Computed values

According to GGA-PBEsol, monoclinic lithium silver chloride (LiAg3Cl4) (C2/m, monoclinic) (remark: doubtful) has a hole effective mass m_h* harmonically averaged over directions of 0.952 m_0.

At the GGA-PBE level, tetragonal magnesium hafnium tin oxide (Mg2HfSnO6) (P4/mmm, tetragonal) shows a hole effective mass m_h* harmonically averaged over directions of 1.662 m_0.

At the r²SCAN level, tetragonal ordered Hf0.5Zr0.5O2 (P-4m2, tetragonal) (+1% axial strain in the [001] direction) shows a hole effective mass m_h* harmonically averaged over directions of 1.317 m_0.

According to optB88-vdW, monoclinic TiGe2O6 (C2, monoclinic) (-1.5% axial strain in the [001] direction) (remark: doubtful) has a hole effective mass m_h* harmonically averaged over directions of 3.663 m_0.

According to GGA-PBE, monoclinic ordered PbS0.5Se0.5 (P2_1/m, monoclinic) (+2.4% strain along [001], no Poisson relaxation) has a hole effective mass m_h* harmonically averaged over directions of 0.154 m_0, an energy relative to the unstrained structure of 3.611 meV per atom and an axial stress under uniaxial loading (tensile positive) of 1.722 GPa.

At the GFN1-xTB (tight binding) level, cubic AlB3P4 (P-43m, cubic) (+4.5% axial strain in the [111] direction) (remark: doubtful: the gap is so narrow that the bands may be inverted) shows a hole effective mass m_h* harmonically averaged over directions of 0.146 m_0.

At the GGA-PBEsol level, rhombohedral yttrium aluminum oxide (Y3AlO6) (R3, rhombohedral) (remark: doubtful) shows a hole effective mass m_h* harmonically averaged over directions of 2.181 m_0.

At the PBEsol+D3(BJ) level, alpha-quartz SiO2 (P3_221, trigonal) ((0001) biaxial strain, ε = +2.4%) (remark: doubtful) shows a hole effective mass m_h* harmonically averaged over directions of 3.394 m_0.

At the GLLB-SC level, GaAlN2 (P3m1) (-3% biaxial strain in the (0001) plane, other dimensions held) shows a hole effective mass m_h* harmonically averaged over directions of 0.792 m_0.

At the revPBE+D3(BJ) level, monoclinic Lu4O3S3 (Cm, monoclinic) (remark: doubtful) shows a hole effective mass m_h* harmonically averaged over directions of 0.859 m_0.

According to GGA-PBEsol, rhombohedral H2NbBiO6 (R-3, rhombohedral) (remark: doubtful) has a hole effective mass m_h* harmonically averaged over directions of 0.914 m_0.

At the GGA-PBE level, Sn3Si5 (C2/c) shows a hole effective mass m_h* harmonically averaged over directions of 0.151 m_0.

According to GGA-PBE, cubic PbRbBr3 (Pm-3m, cubic) (under 2 GPa pressure) has a hole effective mass m_h* harmonically averaged over directions of 0.128 m_0.

According to GGA-PBE, InGa2AlO6 (R3) (remark: doubtful) has a hole effective mass m_h* harmonically averaged over directions of 1.615 m_0.

At the GGA-PBEsol level, orthorhombic yttrium tantalum niobium oxide (Y2TaNbO8) (Immm, orthorhombic) shows a hole effective mass m_h* harmonically averaged over directions of 2.270 m_0.

According to LDA, hexagonal magnesium oxide (MgO) (P6_3mc, hexagonal) has a hole effective mass m_h* harmonically averaged over directions of 0.942 m_0.

According to GGA-PBE, tetragonal CuLaOTe (P4/nmm, tetragonal) (shear strain of +2.25% between the [110] and [001] directions) has a hole effective mass m_h* harmonically averaged over directions of 0.456 m_0, an energy relative to the unstrained structure of -0.032 meV per atom and a τ_shear of 0.160 GPa.

At the GGA-PBEsol level, trigonal hafnium zirconium tin oxide (HfZrSnO6) (P3m1, trigonal) (under 15 GPa pressure) shows a hole effective mass m_h* harmonically averaged over directions of 0.956 m_0.

At the GGA-PBEsol level, CaSnO3 (R-3) (remark: doubtful) shows a hole effective mass m_h* harmonically averaged over directions of 2.109 m_0.

At the GGA-PBE level, trigonal ordered Mg0.5Zn0.5O (P3m1, trigonal) ((10-10) biaxial strain, ε = +2%) (remark: doubtful) shows a hole effective mass m_h* harmonically averaged over directions of 0.759 m_0.

At the PBE+D3 level, monoclinic Ge2SiN4 (Cc, monoclinic) ((001) biaxial strain, ε = -0.5%) (remark: doubtful) shows a hole effective mass m_h* harmonically averaged over directions of 1.428 m_0.

At the LDA level, tetragonal ordered TlCl0.5Br0.5 (P4mm, tetragonal) shows a hole effective mass m_h* harmonically averaged over directions of 0.270 m_0, a Hill-averaged shear modulus G_H of 16.10 GPa, a Young's modulus E in the Hill approximation of 42.76 GPa, an elastic stiffness constant C11 of 60.19 GPa and an elastic stiffness constant C12 of 32.07 GPa.

At the GGA-PBEsol level, monoclinic yttrium gallium aluminum nitride (YGaAl2N4) (Pm, monoclinic) shows a hole effective mass m_h* harmonically averaged over directions of 2.268 m_0.

At the GGA-PBE level, MgZn3O4 (Cm) shows a hole effective mass m_h* harmonically averaged over directions of 0.666 m_0.